Computed values

| Compound | System | Method | Remark | C_Q(¹⁷O) [MHz] | η$_Q$ |
|---|---|---|---|---|---|
| InGaZnO$_4$ in the amorphous state | O atom (bonded to 2 In and 1 Zn; 2.88 Å from the defect) at an O vacancy holding one H (charge +1; as H on metal; the missing O was bonded to 2 In and 2 Zn; nearest metals Zn at 1.9 Å, In at 2.0 Å, In at 2.4 Å, Zn at 2.5 Å and Zn at 3.8 Å) | r2SCAN | such values missed their lab check; a learned potential made the glass | 3.69 | 0.35 |